Simulation summary

crystal & symmetry & system & method & result \\
\hline
SrCa2SiCl2 & Immm & constrained to the SrPb2SiCl2 lattice & rVV10 & lowest q = 0 optical phonon frequency ν_opt (minus sign if imaginary) -51.03 cm-1 \\
ZnAsSe & P-3m1 & - & PBEsol & lowest q = 0 optical phonon frequency ν_opt (minus sign if imaginary) 27.64 cm-1 \\
stannite Cu2HgSnS4 & - & -1.6% uniaxial strain parallel to [100] & PBEsol & lowest q = 0 optical phonon frequency ν_opt (minus sign if imaginary) 44.31 cm-1 \\
Al3AsSb2 & P3m1 & - & PET-OMAD-S (machine-learned potential) & lowest q = 0 optical phonon frequency ν_opt (minus sign if imaginary) 45.12 cm-1; orientation-averaged phonon thermal conductivity at 300 K 27.45 W/(m K); κ_lat ⊥ c at 300 K 29.13 W/(m K); c-axis κ_lat at 300 K 24.09 W/(m K); orientation-averaged phonon thermal conductivity at 300 K for isotopically pure material 27.85 W/(m K) \\
Mn2YBiO6 & R3 & - & PBEsol & lowest q = 0 optical phonon frequency ν_opt (minus sign if imaginary) 110.3 cm-1 \\
InAlGa2S6 & Cm & - & MACE-MPA-0+D3(BJ) (machine-learned potential) & lowest q = 0 optical phonon frequency ν_opt (minus sign if imaginary) 61.54 cm-1 \\
CaMnAs & P4/nmm & on the lattice of BaMnAs & rVV10 & lowest q = 0 optical phonon frequency ν_opt (minus sign if imaginary) 91.06 cm-1 \\
SnGe5 & P3m1 & at a pressure of 6 GPa & PBEsol & lowest q = 0 optical phonon frequency ν_opt (minus sign if imaginary) 37.31 cm-1 \\